## tetragonal CrNi₁₄Cu in P4/mmm, neutral nickel vacancy (V_Ni) (site 1 of 5), calculated in a cell of 32 atoms
DFT-HSE06 results
remark: doubtful: the cells may be in different spin or electronic states, so their differences needn't come from the stated change
net magnetic moment of the simulation cell (spin only): 28.97 μ_B
largest local spin magnetic moment μ_spin: 3.266 μ_B

## MgZrZn2 in Fm-3m, (110) surface, 11.5 Å film
DFT-PBEsol results
electron work function: 4.4 eV

## ScPdAuCu in I-4m2, Ni substituting for Pd, 1 in 8
optPBE-vdW results
average DOS within approximately ±0.4 eV of the Fermi level: 0.395 states/eV per atom

## monoclinic MgPb₄S₂Se₃ in Cm, antimony dopant on a lead site (Sb_Pb) (site 4 of 4), 1 of 12 replaced
DFT-HSE06 results
theoretical widest DOS gap near the Fermi level E_F: 0.383 eV
theoretical HOMO-LUMO energy gap ΔE_HL: 0.000 eV

## LiMnCl3 in R-3
SCAN results
largest local spin magnetic moment μ_spin: 4.511 μ_B

## (100)-oriented orthorhombic K₂PtSb₂ surface in Cmcm, d_slab = 10.3 Å
r2SCAN+rVV10 results
electron work function: 3.3 eV

## rhombohedral Ta₂NbP₃ in R32
PET-OMAD-S (machine-learned potential) results
volume: 15 Å^3/atom

## Rh₂AgSn₂, (100) surface slab, thickness t ≈ 11 Å (ordered-cell indices), Pd substitution at the outermost Rh sites
DFT-HSE06 results
average DOS within approximately ±0.2 eV of the Fermi level: 0.360 states/eV per atom